Calculated properties

At the rev-vdW-DF2 level, adsorbed CFCCHC(CF2)O on θ-CuAl2(101) with mixed Al/Cu termination (remark: the surface itself rearranges) shows a d_min(O–Al), adsorbate O to surface Al of 1.92 angstrom, a d_min(C–Al), adsorbate C to surface Al of 1.99 angstrom, a d_min(C–Cu), adsorbate C to surface Cu of 2.15 angstrom, a r(O–C) within the adsorbate of 1.38 angstrom, a length of the longest C-C bond within the adsorbed species of 1.50 angstrom and a longest carbon-fluorine bond length in the adsorbate of 1.45 angstrom.